DFT results

formula & symmetry & system & functional & remark & result \\
\hline
c-boron arsenide & - & +1.12% shear, axes [110] and [001] & r2SCAN & - & average nearest-neighbour interatomic distance 2.065 angstrom; minimum distance from As to its nearest neighbors 2.065 angstrom; maximum first-shell bond length around arsenic 2.080 angstrom \\
MgZn$_2$In$_2$Se$_6$ & No. 1 & +2% equibiaxial strain in (100), other strain components zero & HSE06 & - & average nearest-neighbour interatomic distance 2.518 angstrom; minimum distance from Zn to its nearest neighbors 2.407 angstrom; maximum first-shell bond length around zinc 2.588 angstrom \\
AgPO3 & C2/m & on the lattice of AgAsO3 & r2SCAN & - & average nearest-neighbour interatomic distance 1.882 angstrom; mean bond length between the P site and its 6 nearest neighbours 1.794 angstrom \\
MgNi$_3$S$_4$ & No. 215 & +3% shear, axes [001] and [110] & r2SCAN & - & average nearest-neighbour interatomic distance 2.264 angstrom; minimum distance from Mg to its nearest neighbors 2.324 angstrom; maximum first-shell bond length around magnesium 2.584 angstrom \\
BaSrTiNbO$_6$ & No. 216 & same cell size and shape as BaSrZrNbO$_6$ & r2SCAN & - & average nearest-neighbour interatomic distance 2.231 angstrom; mean bond length between the Ti site and its 6 nearest neighbours 2.064 angstrom \\
RuPdAlGa & No. 47 & same cell size and shape as RuPdZnGa & r2SCAN & - & average nearest-neighbour interatomic distance 2.589 angstrom; mean bond length between the Al site and its 14 nearest neighbours 2.785 angstrom \\
In$_3$GaP$_3$As & No. 6 & -2.25% equibiaxial strain in (001), other strain components zero & HSE06 & - & average nearest-neighbour interatomic distance 2.442 angstrom; minimum distance from In to its nearest neighbors 2.504 angstrom; maximum first-shell bond length around indium 2.604 angstrom \\
D019 Fe$_3$Sn & - & +5.4% shear, axes [11$\bar{2}$0] and [0001] & r2SCAN & - & average nearest-neighbour interatomic distance 2.542 angstrom; maximum first-shell bond length around iron 3.019 angstrom \\
AuInS2 & R-3m & +2% uniaxial strain along [0001], other dimensions held & r2SCAN & - & average nearest-neighbour interatomic distance 2.397 angstrom; minimum distance from In to its nearest neighbors 2.650 angstrom; maximum first-shell bond length around indium 2.650 angstrom \\
AgTlSe & No. 62 & same cell size and shape as AgTlTe & r2SCAN & doubtful: a control may not isolate what it is meant to, or may not be quite as described & average nearest-neighbour interatomic distance 2.925 angstrom; mean bond length between the Se site and its 4 nearest neighbours 2.917 angstrom \\
rhombohedral Sb & R-3m & +1.12% shear strain between [1-100] and [0001] & r2SCAN & - & average nearest-neighbour interatomic distance 2.917 angstrom; minimum distance from Sb to its nearest neighbors 2.917 angstrom; maximum first-shell bond length around antimony 2.923 angstrom \\
Na$_2$LaScSeS$_3$ & No. 6 & same cell size and shape as Na$_2$YScSeS$_3$ & r2SCAN & - & average nearest-neighbour interatomic distance 2.705 angstrom; mean bond length between the La site and its 6 nearest neighbours 2.831 angstrom \\
Na$_2$LiTaS$_4$ & No. 111 & uniaxial strain ∥ [100]: +2%, transverse dimensions constant & HSE06 & - & average nearest-neighbour interatomic distance 2.454 angstrom; minimum distance from Li to its nearest neighbors 2.509 angstrom; maximum first-shell bond length around lithium 2.509 angstrom \\
AgSiAs & R3m & on the lattice of AgSiP & r2SCAN & - & average nearest-neighbour interatomic distance 2.313 angstrom; mean bond length between the As site and its 4 nearest neighbours 2.336 angstrom \\
Zr$_5$Si & No. 155 & same cell size and shape as Ti$_5$Si & r2SCAN & - & average nearest-neighbour interatomic distance 2.716 angstrom; avg. 1NN shell distance (Zr site) 2.813 angstrom \\
Ag$_2$GeS$_2$Te & No. 36 & +4.5% shear, axes [010] and [001] & HSE06 & - & average nearest-neighbour interatomic distance 2.387 angstrom; minimum distance from S to its nearest neighbors 2.195 angstrom; maximum first-shell bond length around sulfur 2.586 angstrom \\
LaAuGa$_6$ & No. 123 & +2% equibiaxial strain in (100), other strain components zero & r2SCAN & - & average nearest-neighbour interatomic distance 2.690 angstrom; minimum distance from Au to its nearest neighbors 2.657 angstrom; maximum first-shell bond length around gold 2.683 angstrom \\
CaAuO$_2$ & No. 12 & same cell size and shape as SrAuO$_2$ & r2SCAN & - & average nearest-neighbour interatomic distance 2.178 angstrom; mean bond length between the Ca site and its 6 nearest neighbours 2.574 angstrom \\
Hf$_2$V$_3$Cu & No. 166 & same cell size and shape as Hf$_2$V$_3$Pt & r2SCAN & - & average nearest-neighbour interatomic distance 2.702 angstrom; mean bond length between the Cu site and its 12 nearest neighbours 2.805 angstrom \\
rock-salt magnesia & - & uniaxial strain ∥ [001]: +2%, transverse dimensions constant & r2SCAN & - & average nearest-neighbour interatomic distance 2.097 angstrom; minimum distance from O to its nearest neighbors 2.097 angstrom; maximum first-shell bond length around oxygen 2.139 angstrom \\
titanium triselenide (TiSe$_3$) & No. 63 & same cell size and shape as TiS$_3$ & rVV10 & - & average nearest-neighbour interatomic distance 2.522 angstrom; avg. 1NN shell distance (Se site) 2.594 angstrom \\
SiC & Cmmm & +4.5% shear strain between [010] and [100] & r²SCAN+D3(BJ) & - & average nearest-neighbour interatomic distance 1.621 angstrom; minimum distance from C to its nearest neighbors 1.370 angstrom; maximum first-shell bond length around carbon 1.370 angstrom \\
MgZn$_2$As$_2$ & No. 164 & same cell size and shape as MgZn$_2$P$_2$ & r2SCAN & - & average nearest-neighbour interatomic distance 2.500 angstrom; mean bond length between the As site and its 7 nearest neighbours 2.577 angstrom \\
Au3Ag2In & P-6m2 & +2.25% shear strain between [11-20] and [0001] & r2SCAN & - & average nearest-neighbour interatomic distance 2.874 angstrom; minimum distance from In to its nearest neighbors 2.947 angstrom; maximum first-shell bond length around indium 3.015 angstrom \\